Calculated properties

With PBEsol+DMFT, we obtain for Nb4W2CoAl (R-3m, #166) a maximum PM-phase persistent d-shell moment of 0.849 Bohr magnetons, a maximum instantaneous local moment of a d shell of 1.739 Bohr magnetons and an effective mass enhancement of 1.892. Calculations on HfV2SSe5 (P3m1, #156) with PBEsol+DMFT yield a maximum PM-phase persistent d-shell moment of 0.995 Bohr magnetons, a maximum instantaneous local moment of a d shell of 1.984 Bohr magnetons and an effective mass enhancement of 1.852. With PBEsol+DMFT, we obtain for Mn4Ru8SbAs3 (Pm-3m) (-2.25% uniaxial strain along [001]) a maximum PM-phase persistent d-shell moment of 3.563 Bohr magnetons and a maximum instantaneous local moment of a d shell of 3.718 Bohr magnetons. Calculations on Hf2Ni2Au (P4/mbm) with PBEsol+DMFT yield a maximum PM-phase persistent d-shell moment of 0.036 Bohr magnetons, a maximum instantaneous local moment of a d shell of 1.029 Bohr magnetons and an effective mass enhancement of 1.074. Calculations on MgNi2Te3 (P6322, #182) (-0.8% biaxial strain in the (0001) plane) with PBEsol+DMFT yield a maximum PM-phase persistent d-shell moment of 0.225 Bohr magnetons, a maximum instantaneous local moment of a d shell of 1.006 Bohr magnetons and an effective mass enhancement of 1.581. Calculations on La3LuCo4Sn2 (Amm2, #38) with PBEsol+DMFT yield a maximum PM-phase persistent d-shell moment of 0.431 Bohr magnetons, a maximum instantaneous local moment of a d shell of 1.479 Bohr magnetons and an effective mass enhancement of 1.618. Calculations on orthorhombic strontium molybdate(IV) with PBEsol+DMFT yield a maximum PM-phase persistent d-shell moment of 0.487 Bohr magnetons, a maximum instantaneous local moment of a d shell of 1.766 Bohr magnetons and an effective mass enhancement of 1.508. Calculations on TiRhCoCd (F-43m, #216) with PBEsol+DMFT yield a maximum PM-phase persistent d-shell moment of 0.168 Bohr magnetons, a maximum instantaneous local moment of a d shell of 1.596 Bohr magnetons and an effective mass enhancement of 1.345. With PBEsol+DMFT, we obtain for Ba3Fe2GeO9 (P-3m1, #164) a maximum PM-phase persistent d-shell moment of 3.882 Bohr magnetons and a maximum instantaneous local moment of a d shell of 4.030 Bohr magnetons. Calculations on HfFeIr2Co2Ga2 (P-4m2) with PBEsol+DMFT yield a maximum PM-phase persistent d-shell moment of 2.511 Bohr magnetons and a maximum instantaneous local moment of a d shell of 2.737 Bohr magnetons. Calculations on Hf2Zr2NbS10 (P3m1) with PBEsol+DMFT yield a maximum PM-phase persistent d-shell moment of 0.280 Bohr magnetons, a maximum instantaneous local moment of a d shell of 1.694 Bohr magnetons and an effective mass enhancement of 1.206. Calculations on Ba2MnTaO6 (Fm-3m) with PBEsol+DMFT yield a maximum PM-phase persistent d-shell moment of 3.890 Bohr magnetons and a maximum instantaneous local moment of a d shell of 3.969 Bohr magnetons. Calculations on RuN4 (P-1) with PBEsol+DMFT yield a maximum PM-phase persistent d-shell moment of 0.110 Bohr magnetons, a maximum instantaneous local moment of a d shell of 1.271 Bohr magnetons and an effective mass enhancement of 1.137. With PBEsol+DMFT, we obtain for MnPt5Co6 (Cmmm, #65) a maximum PM-phase persistent d-shell moment of 3.384 Bohr magnetons and a maximum instantaneous local moment of a d shell of 3.599 Bohr magnetons. Calculations on CoFeAl (I4mm, #107) with PBEsol+DMFT yield a maximum PM-phase persistent d-shell moment of 1.552 Bohr magnetons and a maximum instantaneous local moment of a d shell of 2.175 Bohr magnetons. Calculations on FeCoMn4 (P21/m, #11) with PBEsol+DMFT yield a maximum PM-phase persistent d-shell moment of 3.266 Bohr magnetons and a maximum instantaneous local moment of a d shell of 3.499 Bohr magnetons.